First-principles data

crystal; space group; system; experiment; method; result
Mg1 Pa2 S5; Pbam; -; -; DFT-r2SCAN; volume 20.5 Å³/atom
Ca4 Nb2 O9; P-1; -; -; DFT-r2SCAN; "electrons per atom (filled shells, Nb 4d) 2.6; band centre from the valence band top (filled shells, Nb 4d) -3.51 eV; electrons per atom (filled shells, O 2p) 5.1; band centre from the valence band top (filled shells, O 2p) -1.96 eV"
La3Mg7Pt4; C2/m; -; -; DFT-r2SCAN; "absorption of a small sphere in water (400 to 700 nm) 24 μm²/μm³; absorption of a small sphere in water (700 to 1350 nm) 4.9 μm²/μm³"
strontium fluorapatite; P6_3/m; -; refractive index = 1.63 (hexagonal, single crystal, average index); r2SCAN shifted to the HSE06 gap; "refractive index at long wavelengths 1.63; electronic permittivity 2.67; refractive index at 589 nm 1.65; birefringence at long wavelengths 0.000; birefringence at 589 nm 0.000; Abbe number 77"
C13H11NNiO6; P-1; -; -; r2SCAN+rVV10; "effective density of valence states at 300 K 1.7e+21 per cm³; distance to the next valence band of its spin 0.08 eV"
N2 Ni3 Sr2; Cmce; -; -; DFT-r2SCAN; "nearest neighbours (Ni–N) 1.77 Å; nearest neighbours (Sr–N) 2.64 Å"
Co2 Fe3; P4/mmm; -; -; DFT-r2SCAN; states at the Fermi level 0.34 per eV per atom
Fe2 Ge1 Ir1; F-43m; -; -; DFT-r2SCAN; bulk modulus 205 GPa
ScIrGa5; P4/mmm; -; -; DFT-r2SCAN; "field gradient Vzz (Sc) -1.00 ×10²¹ V/m²; field gradient's asymmetry (Sc) 0.00; quadrupole coupling size (Sc) 5.30 MHz; highest NQR line (Sc) 1.14 MHz"
Ba3Cu4Zn2; C2/m; -; -; DFT-r2SCAN; "mean Bader charge (Ba) 1.09 e; mean Bader charge (Cu) -0.66 e; mean Bader charge (Zn) -0.32 e"
Co2 Ir1 O9 Sr3; C2; -; -; DFT-HSE06; calculated least direct gap 1.63 eV
LuCmSe3; Cmcm; -; -; r2SCAN+rVV10; "mean Bader charge (Lu) 1.91 e; mean Bader charge (Cm) 1.79 e; mean Bader charge (Se) -1.23 e"
Rb2CeI4Br2; C2/m; -; -; r2SCAN+rVV10; "nearest neighbours (Ce–Br) 2.74 Å; nearest neighbours (Ce–I) 3.02 Å; nearest neighbours (Rb–Br) 3.47 Å"
Y4IrTe2Se; P2/m; 193Ir Mössbauer spectrum; -; r2SCAN+rVV10; isomer shift against Ir metal (Ir) 3.22 mm/s
Ba1 Ga1 La1 O4; P2_12_12_1; -; -; DFT-r2SCAN; "elastic constant (C44) 48.8 GPa; elastic constant (C55) 59.8 GPa; elastic constant (C66) 32.6 GPa"
Ga1 Ru2 Y6; Immm; -; -; DFT-r2SCAN; "mean Bader basin volume (Y) 20.6 Å³; mean Bader basin volume (Ru) 32.8 Å³; mean Bader basin volume (Ga) 38.8 Å³"